1. HfTiSi4 [Amm2], -1% uniaxial strain along [001]: PET-MAD-S 1.6 (machine-learned potential) V/N 15.0 A^3/atom